Computed values

DFT-HSE06 predicts that intermetallic Nb₅Ir in Cmmm has a density of states within about 0.2 eV of the Fermi energy of 0.433 states/eV per atom. DFT (LDA) predicts that ordered PdSi₀.₂₅Ge₀.₇₅ in Pmm2 (remark: doubtful) has a density of states within about 0.2 eV of the Fermi energy of 0.720 states/eV per atom. HISS gives intermetallic TaW₃Mo₄ in Pmmm (ε_biax = -1.5% in the (100) plane) a density of states within about 0.2 eV of the Fermi energy of 0.366 states/eV per atom and an avg. in-plane stress (+ = tension) of -10.03 GPa. DFT-r2SCAN gives intermetallic ReFe₂Ni in P4/mmm (at 2.5 GPa) a density of states within about 0.2 eV of the Fermi energy of 1.188 states/eV per atom, an average electron speed at the Fermi level of 2.774 10⁵ m/s, a spin polarization near the Fermi level of 39.96 % and a maximum site-projected spin moment of 2.209 μ_B. DFT (LDA) gives intermetallic Au₃Ag₂In in P6̄m2 (+0.75% [112̄0]/[0001] shear strain) a density of states within about 0.2 eV of the Fermi energy of 0.285 states/eV per atom. DFT-r2SCAN gives intermetallic NbMo in Cmmm a density of states within about 0.2 eV of the Fermi energy of 0.609 states/eV per atom, an average electron speed at the Fermi level of 7.690 10⁵ m/s, a directionally averaged bare plasma frequency of 8.180 eV and a (ρλ)_avg over directions of 6.536 10⁻¹⁶ Ω m². DFT-HSE06 gives the zirconium palladium phosphide Zr₂PdP₃ in P4̄m2 a density of states within about 0.2 eV of the Fermi energy of 0.248 states/eV per atom. DFT-PBEsol predicts that intermetallic MnCo₄Al₂In in Pmmm has a density of states within about 0.2 eV of the Fermi energy of 0.556 states/eV per atom, a spin polarization near the Fermi level of 49.56 % and a maximum site-projected spin moment of 2.690 μ_B.